amorphous Al28.7Ba14.1O57.2
functional: r²SCAN+rVV10
remark: a learned potential made the glass; this method failed its lab check; its conductivities tend to be low
Allen-Feldman thermal conductivity at 600 K: 0.812 W/m·K

amorphous In16.7Ga11.4Zr9.9O62
functional: r²SCAN+rVV10
remark: a learned potential made the glass; this method failed its lab check; its conductivities tend to be low
Allen-Feldman thermal conductivity at 600 K: 0.987 W/m·K